DFT results

gaseous ScI⁻, anion of: scandium monoiodide; ωB97M-V//ωB97X-D3(BJ); GS spin multiplicity 2
gaseous Nb(O)Me⁻, anion of: methyloxoniobium; ωB97M-V//ωB97X-D3(BJ) (remark: a ground state's spin is unsure); GS spin multiplicity 4
gaseous VO(NH2)⁺, cation of: amidooxovanadium; ωB97M-V//ωB97X-D3(BJ); GS spin multiplicity 2
gaseous tfac⁺, rearranged, cation of: the neutral radical of the trifluoroacetylacetonato ligand; ωB97M-V//ωB97X-D3(BJ); GS spin multiplicity 1
gaseous AlH(OtBu)⁻, anion of: (tert-butoxo)hydridoaluminium; ωB97M-V//ωB97X-D3(BJ); GS spin multiplicity 1
gaseous SbI2; ωB97M-V//PBE0-D3(BJ); multiplicity of the most stable spin state 2
gaseous Hf(MeCp)(NMe2)2⁺, cation of: bis(dimethylamido)(methylcyclopentadienyl)hafnium; ωB97M-V//ωB97X-D3(BJ); GS spin multiplicity 1
gaseous CoH(CO)2; ωB97M-V//ωB97X-D3(BJ); GS spin multiplicity 3
gaseous TiBr3⁺, cation of: titanium tribromide; ωB97M-V//ωB97X-D3(BJ); GS spin multiplicity 1
gaseous AsCl⁻, anion of: arsenic monochloride; ωB97M-V//ωB97X-D3(BJ); GS spin multiplicity 2
gaseous Pd(hfac)⁻, anion of: (hexafluoroacetylacetonato)palladium; ωB97M-V//ωB97X-D3(BJ); GS spin multiplicity 1
gaseous Cu(hfac)2(CO), hfac: hexafluoroacetylacetonato; ωB97M-V//PBE0-D3(BJ); multiplicity of the most stable spin state 2
gaseous BCl2(AsH3)⁻, anion of: (arsine)dichloroboron; ωB97M-V//ωB97X-D3(BJ); GS spin multiplicity 1
gaseous PtS2, name: platinum disulfide; ωB97M-V//ωB97X-D3(BJ) (remark: spin-contaminated); GS spin multiplicity 1
gaseous RuCl2⁻, anion of: ruthenium dichloride; ωB97M-V//ωB97X-D3(BJ); GS spin multiplicity 4
gaseous SiMe(OH), name: hydroxo(methyl)silicon; ωB97M-V//ωB97X-D3(BJ); GS spin multiplicity 1
gaseous MoHCl2⁺, cation of: dichlorohydridomolybdenum; ωB97M-V//ωB97X-D3(BJ); GS spin multiplicity 3
gaseous Ag(acac), acac: acetylacetonato; ωB97M-V//PBE0-D3(BJ); multiplicity of the most stable spin state 1
gaseous Ru(CH3O)(OH)F4; ωB97M-V//ωB97X-D3(BJ) (remark: spin-contaminated); GS spin multiplicity 3
gaseous Ta(NtBu)(OH)2⁺, cation of: (tert-butylimido)dihydroxotantalum; ωB97M-V//ωB97X-D3(BJ); GS spin multiplicity 1
gaseous CuMe; ωB97M-V//PBE0-D3(BJ); multiplicity of the most stable spin state 1
gaseous TiBr3⁻, anion of: titanium tribromide; ωB97M-V//ωB97X-D3(BJ); GS spin multiplicity 3
gaseous TaF3; ωB97M-V//PBE0-D3(BJ); multiplicity of the most stable spin state 1
gaseous SnH3⁻, anion of: tin trihydride; ωB97M-V//ωB97X-D3(BJ); GS spin multiplicity 1
gaseous InO2⁺, cation of: indium dioxide; ωB97M-V//ωB97X-D3(BJ) (remark: a ground state's spin is unsure; spin-contaminated); GS spin multiplicity 1
gaseous SnCl2(OiPr)⁺, cation of: dichloro(isopropoxo)tin; ωB97M-V//ωB97X-D3(BJ) (remark: the ion is at best metastable); GS spin multiplicity 1
gaseous SbMe; ωB97M-V//PBE0-D3(BJ); multiplicity of the most stable spin state 3
gaseous Si2⁻, anion of: disilicon; ωB97M-V//ωB97X-D3(BJ); GS spin multiplicity 2
gaseous TiO(OH)⁻, anion of: hydroxooxotitanium; ωB97M-V//ωB97X-D3(BJ) (remark: a ground state's spin is unsure); GS spin multiplicity 3
gaseous ZrCl(OH)⁺, cation of: chloro(hydroxo)zirconium; ωB97M-V//ωB97X-D3(BJ); GS spin multiplicity 2
gaseous HfCp(OH)2⁺, cation of: (cyclopentadienyl)dihydroxohafnium; ωB97M-V//ωB97X-D3(BJ); GS spin multiplicity 1
gaseous ReO2Br⁻, anion of: bromodioxorhenium; ωB97M-V//ωB97X-D3(BJ); GS spin multiplicity 2